DFT results

- Ni2P3O10 in P21/m: r²SCAN+U elastic constant (C44) 32.8 GPa, elastic constant (C55) 56.0 GPa, elastic constant (C66) 58.7 GPa, elastic constant (C15) 8.6 GPa, elastic constant (C25) 19.7 GPa, elastic constant (C35) -3.2 GPa
- Co2Ga in Pnma: r²SCAN elastic constant (C44) 119 GPa, elastic constant (C55) 30.2 GPa, elastic constant (C66) 115 GPa
- Ba6Pd2Cu intermetallic in C2/m: r²SCAN+rVV10 elastic constant (C11) 17.1 GPa, elastic constant (C12) 10.6 GPa, elastic constant (C13) 9.3 GPa, elastic constant (C22) 26.3 GPa, elastic constant (C23) 8.2 GPa, elastic constant (C33) 20.8 GPa
- Mg2ZnInGa in P21/m: r²SCAN elastic constant (C11) 82.6 GPa, elastic constant (C12) 38.5 GPa, elastic constant (C13) 36.9 GPa, elastic constant (C22) 72.4 GPa, elastic constant (C23) 44.0 GPa, elastic constant (C33) 73.9 GPa
- BaSr4Fe5O15 in P4/mmm: r²SCAN+U elastic constant (C11) 277 GPa, elastic constant (C12) 106 GPa, elastic constant (C13) 103 GPa, elastic constant (C33) 274 GPa, elastic constant (C44) 111 GPa, elastic constant (C66) 113 GPa
- Ca2Au2GaAl3 intermetallic in Cm: r²SCAN elastic constant (C46) 0.4 GPa
- C10H9CuN3O6PV in P-1: r²SCAN+rVV10 elastic constant (C24) 2.7 GPa, elastic constant (C25) 1.5 GPa, elastic constant (C26) 6.5 GPa, elastic constant (C34) -1.9 GPa, elastic constant (C35) 6.7 GPa, elastic constant (C36) 2.1 GPa
- Ca2MnRh2 in Immm: r²SCAN elastic constant (C44) 24.6 GPa, elastic constant (C55) 33.1 GPa, elastic constant (C66) 39.7 GPa